polar Pca2₁ phase of ZrO$_{2}$ with 6.25 cat.% Al and compensating vacancies on 1.56% of O sites, (111) film at 0% biaxial strain, one quasi-random Zr30Al2O63 cell; r2SCAN+rVV10; effective coordination number of Al 4.9; average bond length l$_{av}$ of Al 1.891 angstrom; effective coordination number of Zr 6.5; average bond length l$_{av}$ of Zr 2.136 angstrom; effective coordination number of O 3.2; average bond length l$_{av}$ of O 2.117 angstrom
amorphous indium gallium zinc oxide (In:Ga:Zn = 4:1:1 in atomic ratio) with interstitial hydrogen, charge -1, as a hydroxyl whose O is bonded to Zn at 1.98 Å, In at 2.17 Å, with the next O 2.1 Å from H; r²SCAN (remark: a learned potential made the glass; this method's wavenumbers just missed their lab check); harmonic vibrational frequency of the O-H stretch 3700 cm-1; r(O–H) 0.968 angstrom; net Bader charge of H 0.57 e
AlN (aluminum nitride), $\mathrm{N_{i}}$ center, in its lowest form at each charge; r²SCAN (remark: not checked against measurements); (+1/0) level relative to the valence band maximum 1.69 eV; pressure coefficient of ε(+1/0) − E$_{V}$ -5 meV/GPa; linear pressure coefficient of E$_{CBM}$ − ε(+1/0) 47 meV/GPa
the aqueous cleavage of the Si-As bond of SiH2(OH)-AsH2 (a cluster model of arsenic-doped silicon) by F⁻, 3 further explicit waters, etchant at 1 mol/L, associative path; ωB97M-V/C-PCM//B3LYP-D4 (remark: this method missed its lab check); product-complex free energy at 25 °C, referenced to the free reactants -41.3 kJ/mol